{"formula": "cobalt silicide (CoSi2)", "sg": "Fm-3m", "case": "Hf_{Si} center", "xc": "r²SCAN", "remark": "not checked against measurements", "relative formation energy of Hf (most stable site = 0) under extreme Co-rich conditions, at which a native defect forms at no energy cost [eV]": 0.00, "relative formation energy of Hf (most stable site = 0) under extreme Si-rich conditions, at which a native defect forms at no energy cost [eV]": 0.47, "ΔE_f relative to the most stable Hf site (midpoint chemical potentials) [eV]": 0.24}
{"formula": "Ru-Al compound RuAl", "sg": "Pm-3m", "case": "Hf_{Ru} center", "xc": "RPBE", "remark": "not checked against measurements; may not be converged with the cell's size", "relative formation energy of Hf (most stable site = 0) under extreme Ru-rich conditions, at which a native defect forms at no energy cost [eV]": 2.53, "relative formation energy of Hf (most stable site = 0) under extreme Al-rich conditions, at which a native defect forms at no energy cost [eV]": 0.45, "ΔE_f relative to the most stable Hf site (midpoint chemical potentials) [eV]": 1.49}
{"formula": "Ni-Al compound NiAl", "sg": "Pm-3m", "case": "Hf_{Al} center", "xc": "r²SCAN", "remark": "not checked against measurements", "relative formation energy of Hf (most stable site = 0) under extreme Ni-rich conditions, at which a native defect forms at no energy cost [eV]": 0.00, "relative formation energy of Hf (most stable site = 0) under extreme Al-rich conditions, at which a native defect forms at no energy cost [eV]": 0.00, "ΔE_f relative to the most stable Hf site (midpoint chemical potentials) [eV]": 0.00}